Simulation summary

LAK on r2SCAN geometries predicts that an O atom (bonded to 2 In and 1 Zn; 2.79 Å from the defect) at an O vacancy holding one H (charge -1; as H on metal; the missing O was bonded to 1 In, 2 Ga and 1 Zn; nearest metals Zn at 1.6 Å, In at 2.0 Å, Ga at 2.3 Å, In at 3.2 Å and Ga at 3.4 Å) in underdense amorphous InGaZnO$_{4}$ of density 5.24 g/cm³ (remark: such values missed their lab check; a learned potential made the glass; it may ionize in a larger cell; metals trap two of the electrons, and in HSE06 such forms are almost never as stable as charge +1) has a ¹⁷O NMR quadrupolar coupling parameter C_Q of 3.98 MHz.